DFT results

an intermediate of the gas-phase ligand exchange Rh(CH3)3F3 + Al(CH3)3 → Rh(CH3)4F2 + Al(CH3)2F, doublet, whose only reacting bonds are the old Al-C and the new Al-F, off the path by PBE0-D3(BJ)//ωB97X-D3(BJ) (remark: not checked against measurements; a species has a lower, rearranged form) => relative enthalpy at 298 K (vs. separated reactants) -258.2 kJ/mol
oxidative-addition intermediate in the homogeneous gas reaction between Pt(CH₃)₂ and PH₃ that produces PtH(CH₃)₂(PH₂), singlet, with both the old and the new bonds by PBE0-D3(BJ)//ωB97X-D3(BJ) (remark: not checked against measurements; strong spin-orbit coupling is left out) => relative enthalpy at 298 K (vs. separated reactants) -84.1 kJ/mol
intermediate of the gas-phase oxidative addition MoHCp(CO)2 + H2 → MoH3Cp(CO)2, singlet, with both the old and the new bonds by r2SCAN-D4//ωB97X-D3(BJ) (remark: not checked against measurements) => relative enthalpy at 298 K (vs. separated reactants) -103.4 kJ/mol
the reactant complex of the gas-phase abstraction Cu(Me-amd) + Cl → Cu(CH3NC(CH3)NCH2) + HCl, doublet; Me-amd: N,N'-dimethylacetamidinate by PW6B95-D3(BJ)//ωB97X-D3(BJ) (remark: not checked against measurements) => relative enthalpy at 298 K (vs. separated reactants) -329.2 kJ/mol
the reactant complex of the gas-phase oxidative addition RhCl(PF3) + HF → RhHClF(PF3), triplet by r2SCAN-D4//ωB97X-D3(BJ) (remark: not checked against measurements) => relative enthalpy at 298 K (vs. separated reactants) -49.8 kJ/mol
product complex of the gas-phase abstraction Cu(Me-amd) + O → Cu(CH3NC(CH2)NCH3) + OH, triplet; Me-amd: N,N'-dimethylacetamidinate by PW6B95-D3(BJ)//ωB97X-D3(BJ) (remark: not checked against measurements) => relative enthalpy at 298 K (vs. separated reactants) -312.7 kJ/mol
gas-phase ligand-exchange intermediate (reactants Zr(CH₃)₂F₂ + Al(CH₃)₃, products Zr(CH₃)₃F + Al(CH₃)₂F), singlet, with both the old and the new bonds by r2SCAN-D4//ωB97X-D3(BJ) (remark: not checked against measurements) => relative enthalpy at 298 K (vs. separated reactants) -82.4 kJ/mol
reactant-side complex along the gas-phase abstraction path from VCl₄ + SiCl₃ to VCl₃ + SiCl₄, triplet by ωB97M-V//ωB97X-D3(BJ) (remark: not checked against measurements) => relative enthalpy at 298 K (vs. separated reactants) -10.2 kJ/mol